At the r2SCAN level, NaHoGeO4 [Pnma] shows a fully quasi-harmonic mean linear thermal expansivity at T = 300 K computed with r2SCAN of 8.8 ×10⁻⁶ K⁻¹ and a r²SCAN fraction of the positive part of CTE(300 K) compensated by modes with γi < 0 of 3 %.
According to r2SCAN, Mg2IrCu3 [R-3m] has a fully quasi-harmonic mean linear thermal expansivity at T = 300 K computed with r2SCAN of 12.8 ×10⁻⁶ K⁻¹ and a r²SCAN fraction of the positive part of CTE(300 K) compensated by modes with γi < 0 of 2 %.
At the r2SCAN level, tetragonal TiNiIr₂ [#123] shows a fully quasi-harmonic mean linear thermal expansivity at T = 300 K computed with r2SCAN of 7.9 ×10⁻⁶ K⁻¹ and a r²SCAN fraction of the positive part of CTE(300 K) compensated by modes with γi < 0 of 0.00 %.
At the r2SCAN+rVV10 level, hexagonal Zr₅Sn₃ [#193] shows a fully quasi-harmonic mean linear thermal expansivity at T = 300 K computed with r2SCAN of 8.2 ×10⁻⁶ K⁻¹ and a r²SCAN fraction of the positive part of CTE(300 K) compensated by modes with γi < 0 of 0.00 %.
At the r2SCAN level, tetragonal ZrMoN [#129] shows a fully quasi-harmonic mean linear thermal expansivity at T = 300 K computed with r2SCAN of 6.0 ×10⁻⁶ K⁻¹ and a r²SCAN fraction of the positive part of CTE(300 K) compensated by modes with γi < 0 of 0.00 %.
At the r2SCAN level, Sr4PtO6 [R-3c] shows a fully quasi-harmonic mean linear thermal expansivity at T = 300 K computed with r2SCAN of 12.4 ×10⁻⁶ K⁻¹ and a r²SCAN fraction of the positive part of CTE(300 K) compensated by modes with γi < 0 of 0.00 %.
At the r2SCAN+rVV10 level, Ag2CdGeTe4 [I-4] shows a fully quasi-harmonic mean linear thermal expansivity at T = 300 K computed with r2SCAN of 5.7 ×10⁻⁶ K⁻¹ and a r²SCAN fraction of the positive part of CTE(300 K) compensated by modes with γi < 0 of 51 %.
At the r2SCAN+rVV10 level, orthorhombic BiSc₃Te₂ [#71] shows a fully quasi-harmonic mean linear thermal expansivity at T = 300 K computed with r2SCAN of 14.5 ×10⁻⁶ K⁻¹ and a r²SCAN fraction of the positive part of CTE(300 K) compensated by modes with γi < 0 of 0.00 %.
According to r2SCAN, rock-salt TaC [#225] has a fully quasi-harmonic mean linear thermal expansivity at T = 300 K computed with r2SCAN of 6.2 ×10⁻⁶ K⁻¹ and a r²SCAN fraction of the positive part of CTE(300 K) compensated by modes with γi < 0 of 0.00 %. Experiment gives it a linear thermal expansion coefficient of 6.3 10⁻⁶/K (fcc).
At the r2SCAN level, GaTi3N2 [P63/mmc] shows a fully quasi-harmonic mean linear thermal expansivity at T = 300 K computed with r2SCAN of 8.3 ×10⁻⁶ K⁻¹ and a r²SCAN fraction of the positive part of CTE(300 K) compensated by modes with γi < 0 of 0.00 %.
According to r2SCAN, rhombohedral ordered ScTe₀.₅Se₀.₅ [#160] has a fully quasi-harmonic mean linear thermal expansivity at T = 300 K computed with r2SCAN of 14.1 ×10⁻⁶ K⁻¹ and a r²SCAN fraction of the positive part of CTE(300 K) compensated by modes with γi < 0 of 0.00 %.
At the r2SCAN level, α-Ti [#194] shows a fully quasi-harmonic mean linear thermal expansivity at T = 300 K computed with r2SCAN of 7.7 ×10⁻⁶ K⁻¹ and a r²SCAN fraction of the positive part of CTE(300 K) compensated by modes with γi < 0 of 0.00 %. When it is measured, the linear thermal expansion coefficient is 8.5 10⁻⁶/K (hcp, 298 K).
According to r2SCAN, monoclinic WGeAs [#12] has a fully quasi-harmonic mean linear thermal expansivity at T = 300 K computed with r2SCAN of 6.7 ×10⁻⁶ K⁻¹ and a r²SCAN fraction of the positive part of CTE(300 K) compensated by modes with γi < 0 of 0.00 %.
According to r2SCAN, orthorhombic perovskite BiInO₃ [#33] has a fully quasi-harmonic mean linear thermal expansivity at T = 300 K computed with r2SCAN of 10.5 ×10⁻⁶ K⁻¹ and a r²SCAN fraction of the positive part of CTE(300 K) compensated by modes with γi < 0 of 4 %.
According to r2SCAN, monoclinic Sc₂Ti₂O₇ [#12] has a fully quasi-harmonic mean linear thermal expansivity at T = 300 K computed with r2SCAN of 2.7 ×10⁻⁶ K⁻¹ and a r²SCAN fraction of the positive part of CTE(300 K) compensated by modes with γi < 0 of 45 %.
At the r2SCAN level, orthorhombic Ca₂Rh₃As₃ [#71] shows a fully quasi-harmonic mean linear thermal expansivity at T = 300 K computed with r2SCAN of 13.7 ×10⁻⁶ K⁻¹ and a r²SCAN fraction of the positive part of CTE(300 K) compensated by modes with γi < 0 of 3 %.